First-principles data

InGeTe (R-3m); HSE06; net spin moment 0.0 μB per atom
LuNiBC (P4/nmm); r²SCAN; net spin moment 0.0 μB per atom
ScHf5N5 (C2/m); LDA; net spin moment 0.0 μB per atom
MnSb3 (Im-3); r²SCAN; net spin moment 0.0 μB per atom
WRh5 (Cmmm); revTPSS; net spin moment 0.0 μB per atom
nickel monophosphide (NiP) (Pbca); r²SCAN; net spin moment 0.0 μB per atom
AcIr2 (Fd-3m); r²SCAN; net spin moment 0.0 μB per atom
NiSn (P63/mmc); r²SCAN; net spin moment 0.0 μB per atom
Ca3Ga2O6 (I4/mmm); HSE06; net spin moment 0.0 μB per atom
Y4C2Cl5 (C2/m); r²SCAN+rVV10; net spin moment 0.0 μB per atom
Ga7AlSe20 (Cm); rev-vdW-DF2; net spin moment 0.0 μB per atom
YAg2Zn3 (P6/mmm); r²SCAN; net spin moment 0.0 μB per atom
Ba16Hf3Ti12SiO48 (I4mm); HSE06; net spin moment 0.0 μB per atom
Bi2Te2Se (R-3m); HSE06+D3; net spin moment 0.0 μB per atom
SrTi(BO3)2 (R-3); HSE06; net spin moment 0.0 μB per atom
defect chalcopyrite CdIn2Te4 (I-4); r²SCAN; net spin moment 0.0 μB per atom
AlAsS3 (C2/m); optB86b-vdW; net spin moment 0.0 μB per atom
Cu3Au-type MnNi3; r²SCAN; net spin moment 1.4 μB per atom [experiment: saturation moment per atom = 1.02 μB (Cu3Au type (L1_2))]
Cd2ZnTe3 (Imm2); r²SCAN; net spin moment 0.0 μB per atom
Au5Sn2 (C2/m); r²SCAN; net spin moment 0.0 μB per atom
ZrTa2Al4 (I4/mmm); r²SCAN; net spin moment 0.0 μB per atom
Ca3EuO4 (P4/mmm); r²SCAN (remark: the magnetic order is undecided); net spin moment 0.9 μB per atom
ErZr2Sn (Cmcm); r²SCAN (remark: 4f moments left out); net spin moment 0.0 μB per atom
CsTbS2 (P63/mmc); r²SCAN+rVV10 (remark: 4f moments left out); net spin moment 0.0 μB per atom
CaBe15Si16As32 (I-4); r²SCANh; net spin moment 0.0 μB per atom
MgCdTe2 (R3m); r²SCAN+rVV10; net spin moment 0.0 μB per atom
ErPt2Si (Pnma); r²SCAN (remark: 4f moments left out); net spin moment 0.0 μB per atom
TmNb2Al4 (I4/mmm); r²SCAN+rVV10 (remark: 4f moments left out); net spin moment 0.0 μB per atom
barium carbonate (BaCO3) (R3m); r²SCAN; net spin moment 0.0 μB per atom
Co2GaGe2 (P-3m1); PBEsol; net spin moment 0.0 μB per atom
Pr7Ni3 (P63mc); BEEF-vdW (remark: 4f moments left out); net spin moment 0.0 μB per atom
MgAl2SiN4 (Pc); HSE06; net spin moment 0.0 μB per atom